With TASK, we obtain for rhombohedral Hf2CrMn3 (R-3m) a magnetic moment of 1.67 μB per atom.
With HSE06, we obtain for monoclinic BaCaN4 (C2) ((001) plane strained biaxially by -3%, remaining dimensions unchanged) (remark: doubtful: the k-mesh, or the interpolation on it, may be too coarse; without LO-TO splitting) an ω_max(Γ) of 1686 cm⁻¹.
With vdW-DF-C09, we obtain for LaNiC2 (Amm2) a cell volume per atom of 13.6 Å³ per atom.
With AM05, we obtain for MgMnPt4Au2N2 (I4/mmm) (on the lattice of MgMnNi4Au2N2) a mean density of states in a window of roughly ±0.2 eV centred on EF of 0.433 states/eV per atom, a spin polarization near EF of -22.93 % and a maximum local spin moment of 2.932 μB.
With PBEsol, we obtain for orthorhombic Zr2RuSi2 (Immm) (uniaxially strained by -0.5% along [001]) a min. optical phonon freq. at Γ (imag. as negative) of 149.8 cm⁻¹.
With rSCAN, we obtain for trigonal ZrTiSe2Te2 (P3m1) a mean density of states in a window of roughly ±0.2 eV centred on EF of 0.304 states/eV per atom.
Calculations on orthorhombic NaTe (Pbam) with HSE06 yield a calculated Eg^dir of 0.801 eV.
Calculations on Sn2GeSi (R3m) (-3% biaxial strain in the (0001) plane) with r2SCAN yield an a of 4.163 Å, a unit-cell parameter c of 21.30 Å, a ρ of 5.269 g cm⁻³, an average nearest-neighbour interatomic distance of 2.578 Å, a d_min(Si–first shell) of 2.568 Å and a d_max from Si to its first coordination shell of 2.596 Å.